DFT results

Mo-site Mg in free-standing 2H-MoS2 single layer; HSE (remark: such values missed their lab check); E(0/+1) - E_VBM 0.17 eV; E_CBM - E(0/+1) 2.05 eV; Fermi-level position of the +1/0 charge-state transition, with the vacuum level as zero -6.20 eV; E(-1/0) - E_VBM 1.10 eV; E_CBM - E(-1/0) 1.12 eV; Fermi-level position of the 0/-1 charge-state transition, with the vacuum level as zero -5.27 eV
3C-SiC, tantalum dopant on a carbon site; r2SCAN with HSE06 band edges (remark: spin-orbit coupling matters here, and is left out; less sure for a partly filled d or f shell; an unsure finite-size correction; a charge may not be stable); E(+2/+3) - E_VBM 0.88 eV; E_CBM - E(+2/+3) 1.34 eV